First-principles data

* amorphous mixed oxide of indium, gallium and zinc in the atomic proportions 3:1:1, O atom (bonded to 3 In; to 4 In without the defect; 3.21 Å from the defect) at an O vacancy holding two H (charge +2; as one H on metal and a hydroxyl; the missing O was bonded to 3 In and 1 Ga; nearest metals Ga at 1.7 Å, In at 2.3 Å, In at 2.6 Å, In at 2.9 Å and In at 3.3 Å): HSE06 on r2SCAN geometries (remark: such values missed their lab check; a learned potential made the glass) quadrupole coupling C_Q of ¹⁷O -5.85 MHz
* low-density a-InGaZnO₄ (ρ = 5.53 g/cm³), O atom (bonded to 1 In and 2 Ga; 3.03 Å from the defect) at an O vacancy (charge 0; the missing O was bonded to 2 In and 2 Zn; nearest metals In at 1.6 Å, In at 1.9 Å, Zn at 2.4 Å, Zn at 3.1 Å and Ga at 3.6 Å): LAK on r2SCAN geometries (remark: such values missed their lab check; a learned potential made the glass) quadrupole coupling C_Q of ¹⁷O 5.52 MHz
* amorphous mixed oxide of indium, gallium and zinc in the atomic proportions 5:1:6, O atom (bonded to 4 In; 2.81 Å from the defect) at an O vacancy holding one H (charge -1; as H on metal; the missing O was bonded to 2 In and 2 Zn; nearest metals Zn at 1.8 Å, In at 2.0 Å, Zn at 2.3 Å, In at 2.7 Å and In at 3.7 Å): DFT (r2SCAN) (remark: such values missed their lab check; a learned potential made the glass; it may ionize in a larger cell; metals trap two of the electrons, and in HSE06 such forms are almost never as stable as charge +1) quadrupole coupling C_Q of ¹⁷O 4.44 MHz, field-gradient asymmetry η 0.26
* In-Ga-O in the amorphous phase (In:Ga at. ratio 3:1), O atom (bonded to 2 In and 1 Ga; 2.83 Å from the defect) at an O vacancy holding two H (charge +2; as one H on metal and a hydroxyl; the missing O was bonded to 2 In and 2 Ga; nearest metals Ga at 2.0 Å, In at 2.2 Å, Ga at 2.2 Å, In at 2.7 Å and Ga at 3.4 Å): LAK on r2SCAN geometries (remark: such values missed their lab check; a learned potential made the glass) quadrupole coupling C_Q of ¹⁷O 5.26 MHz
* amorphous In-Ga-Zn oxide (In:Ga:Zn = 2:1:1), O atom (bonded to 1 In, 1 Ga and 1 Zn; 3.30 Å from the defect) at an O vacancy (charge +2; the missing O was bonded to 1 In, 1 Ga and 2 Zn; nearest metals Zn at 1.9 Å, In at 2.4 Å, Zn at 2.8 Å, Ga at 2.8 Å and Ga at 3.6 Å): DFT (r2SCAN) (remark: such values missed their lab check; a learned potential made the glass; includes a lasting rearrangement of the glass) quadrupole coupling C_Q of ¹⁷O 5.68 MHz, field-gradient asymmetry η 0.44
* amorphous mixed oxide of indium, gallium and zinc in the atomic proportions 4:2:3, O atom (bonded to 2 In and 2 Zn at 1.92 to 2.27 Å), defect-free, quenched sample 5: LAK on r2SCAN geometries (remark: such values missed their lab check; a learned potential made the glass) quadrupole coupling C_Q of ¹⁷O 3.43 MHz
* In-Ga-O in the amorphous phase (In:Ga at. ratio 2:1), O atom (bonded to 3 In and 1 Ga; 2.99 Å from the defect) at an O vacancy (charge +2; the missing O was bonded to 2 In and 2 Ga; nearest metals Ga at 2.2 Å, In at 2.6 Å, In at 2.7 Å, Ga at 2.7 Å and Ga at 3.4 Å): HSE06 on r2SCAN geometries (remark: such values missed their lab check; a learned potential made the glass) quadrupole coupling C_Q of ¹⁷O 1.51 MHz
* amorphous mixed oxide of indium, gallium and zinc in the atomic proportions 1:3:2, O atom (bonded to 2 Ga and 1 Zn; 3.31 Å from the defect) at interstitial H (charge -1; as a hydroxyl; nearest metals Ga at 2.3 Å, Zn at 2.5 Å, Ga at 2.8 Å, Zn at 2.8 Å and Ga at 2.9 Å): HSE06 on r2SCAN geometries (remark: such values missed their lab check; a learned potential made the glass; metals trap two of the electrons, and in HSE06 such forms are almost never as stable as charge +1) quadrupole coupling C_Q of ¹⁷O 6.06 MHz
* In-Zn-O in the amorphous phase (In:Zn at. ratio 1:3), O atom (bonded to 4 Zn; 2.41 Å from the defect) at interstitial H (charge -1; as H on metal; nearest metals Zn at 1.7 Å, In at 1.9 Å, Zn at 2.6 Å, Zn at 2.8 Å and Zn at 3.2 Å): LAK on r2SCAN geometries (remark: such values missed their lab check; a learned potential made the glass; usually not the lowest form at this charge) quadrupole coupling C_Q of ¹⁷O -1.24 MHz
* In-Zn-O in the amorphous phase (In:Zn at. ratio 2:1), O atom (bonded to 4 In; 3.51 Å from the defect) at interstitial H (charge +1; as a hydroxyl; nearest metals Zn at 2.4 Å, Zn at 2.5 Å, In at 2.6 Å, In at 2.7 Å and In at 2.9 Å): LAK on r2SCAN geometries (remark: such values missed their lab check; a learned potential made the glass) quadrupole coupling C_Q of ¹⁷O -2.02 MHz
* amorphous In-Ga-Zn oxide (In:Ga:Zn = 2:2:1), O atom (bonded to 2 In and 1 Ga at 1.84 to 2.13 Å), defect-free, quenched sample 3: r2SCAN with semicore states (remark: such values missed their lab check; a learned potential made the glass) quadrupole coupling C_Q of ¹⁷O 3.76 MHz
* amorphous In-Ga-Zn oxide (In:Ga:Zn = 1:1:2), O atom (bonded to 2 Ga and 1 Zn; 2.49 Å from the defect) at an O vacancy holding one H (charge -1; as H on metal; the missing O was bonded to 2 Ga and 1 Zn; nearest metals In at 1.8 Å, Zn at 2.1 Å, Ga at 2.7 Å, In at 3.0 Å and Ga at 3.1 Å): DFT (r2SCAN) (remark: such values missed their lab check; a learned potential made the glass; it may ionize in a larger cell; metals trap two of the electrons, and in HSE06 such forms are almost never as stable as charge +1) quadrupole coupling C_Q of ¹⁷O 6.03 MHz, field-gradient asymmetry η 0.84
* In-Ga-O in the amorphous phase (In:Ga at. ratio 1:1), O atom (bonded to 1 In and 2 Ga at 1.82 to 2.26 Å), defect-free, quenched sample 3: LAK on r2SCAN geometries (remark: such values missed their lab check; a learned potential made the glass) quadrupole coupling C_Q of ¹⁷O 6.04 MHz
* amorphous mixed oxide of indium, gallium and zinc in the atomic proportions 3:1:2, O atom (bonded to 2 In and 2 Zn at 1.95 to 2.30 Å), defect-free, quenched sample 3: LAK on r2SCAN geometries (remark: such values missed their lab check; a learned potential made the glass; the sign means little, as η is near 1) quadrupole coupling C_Q of ¹⁷O 2.36 MHz
* In-Zn-O in the amorphous phase (In:Zn at. ratio 1:5), O atom (bonded to 4 Zn; 3.60 Å from the defect) at an O vacancy holding two H (charge +2; as one H on metal and a hydroxyl; the missing O was bonded to 1 In and 3 Zn; nearest metals Zn at 1.9 Å, Zn at 2.2 Å, In at 2.3 Å, Zn at 2.8 Å and Zn at 3.1 Å): DFT (r2SCAN) (remark: such values missed their lab check; a learned potential made the glass) quadrupole coupling C_Q of ¹⁷O 3.31 MHz, field-gradient asymmetry η 0.38
* amorphous form of In₂O₃, O atom (bonded to 4 In; 3.35 Å from the defect) at interstitial H (charge +1; as a hydroxyl; nearest metals In at 2.6 Å, In at 2.8 Å, In at 2.9 Å, In at 3.2 Å and In at 3.3 Å): LAK on r2SCAN geometries (remark: such values missed their lab check; a learned potential made the glass) quadrupole coupling C_Q of ¹⁷O 1.67 MHz
* amorphous In-Ga-Zn oxide (In:Ga:Zn = 2:3:1), O atom (bonded to 2 In, 1 Ga and 1 Zn at 1.87 to 2.31 Å), defect-free, quenched sample 1: HSE06 on r2SCAN geometries (remark: such values missed their lab check; a learned potential made the glass) quadrupole coupling C_Q of ¹⁷O 3.45 MHz
* amorphous form of Ga₂O₃, O atom (bonded to 3 Ga; 2.94 Å from the defect) at an O vacancy holding two H (charge +2; as one H on metal and a hydroxyl; the missing O was bonded to 3 Ga; nearest metals Ga at 1.8 Å, Ga at 1.9 Å, Ga at 2.2 Å, Ga at 2.8 Å and Ga at 2.9 Å): DFT (r2SCAN) (remark: such values missed their lab check; a learned potential made the glass) quadrupole coupling C_Q of ¹⁷O 6.24 MHz, field-gradient asymmetry η 0.70
* In-Zn-O in the amorphous phase (In:Zn at. ratio 1:1), O atom (bonded to 3 In and 1 Zn; 3.54 Å from the defect) at interstitial H (charge -1; as a hydroxyl; nearest metals In at 2.6 Å, In at 2.6 Å, Zn at 2.7 Å, In at 2.7 Å and In at 2.9 Å): LAK on r2SCAN geometries (remark: such values missed their lab check; a learned potential made the glass; it may ionize in a larger cell; metals trap two of the electrons, and in HSE06 such forms are almost never as stable as charge +1) quadrupole coupling C_Q of ¹⁷O 3.86 MHz
* amorphous mixed oxide of indium, gallium and zinc in the atomic proportions 1:2:1, O atom (bonded to 2 In and 2 Zn; 3.65 Å from the defect) at an O vacancy (charge +2; the missing O was bonded to 1 In, 1 Ga and 1 Zn; nearest metals Zn at 2.1 Å, Ga at 2.7 Å, In at 2.9 Å, Zn at 3.4 Å and Ga at 3.5 Å): DFT (r2SCAN) (remark: such values missed their lab check; a learned potential made the glass; includes a lasting rearrangement of the glass) quadrupole coupling C_Q of ¹⁷O 1.38 MHz, field-gradient asymmetry η 0.70
* amorphous mixed oxide of indium, gallium and zinc in the atomic proportions 1:3:6, O atom (bonded to 1 Ga and 2 Zn; 2.89 Å from the defect) at an O vacancy holding one H (charge -1; as H on metal; the missing O was bonded to 1 Ga and 3 Zn; nearest metals Ga at 1.8 Å, Zn at 1.9 Å, Zn at 2.2 Å, Zn at 2.6 Å and Zn at 3.3 Å): DFT (r2SCAN) (remark: such values missed their lab check; a learned potential made the glass; metals trap two of the electrons, and in HSE06 such forms are almost never as stable as charge +1) quadrupole coupling C_Q of ¹⁷O 5.61 MHz, field-gradient asymmetry η 0.18
* amorphous In-Ga-Zn oxide (In:Ga:Zn = 4:1:1), O atom (of a hydroxyl; neighbours Ga at 1.90 Å (which has 4 O), Zn at 2.10 Å (5 O); H at 0.977 Å; 0.98 Å from the defect) at interstitial H (charge -1; as a hydroxyl; nearest metals Ga at 2.3 Å, In at 2.4 Å, In at 2.6 Å, Zn at 2.7 Å and In at 2.7 Å): LAK on r2SCAN geometries (remark: such values missed their lab check; a learned potential made the glass; metals trap two of the electrons, and in HSE06 such forms are almost never as stable as charge +1) quadrupole coupling C_Q of ¹⁷O -6.20 MHz, field-gradient asymmetry η 0.48
* amorphous mixed oxide of indium, gallium and zinc in the atomic proportions 2:1:2, O atom (bonded to 2 In and 1 Zn; 3.84 Å from the defect) at an O vacancy holding one H (charge -1; as H on metal; the missing O was bonded to 2 In and 2 Zn; nearest metals In at 2.2 Å, In at 2.2 Å, Zn at 2.5 Å, Zn at 2.9 Å and Zn at 3.0 Å): LAK on r2SCAN geometries (remark: such values missed their lab check; a learned potential made the glass; it may ionize in a larger cell; metals trap two of the electrons, and in HSE06 such forms are almost never as stable as charge +1; includes a lasting rearrangement of the glass) quadrupole coupling C_Q of ¹⁷O 3.16 MHz
* amorphous mixed oxide of indium, gallium and zinc in the atomic proportions 10:1:1, O atom (bonded to 2 In and 1 Ga; 3.23 Å from the defect) at an O vacancy (charge 0; the missing O was bonded to 2 In and 1 Ga; nearest metals Ga at 1.8 Å, In at 2.1 Å, In at 2.6 Å, In at 3.1 Å and In at 3.2 Å): HSE06 on r2SCAN geometries (remark: such values missed their lab check; a learned potential made the glass; it may ionize in a larger cell) quadrupole coupling C_Q of ¹⁷O 4.67 MHz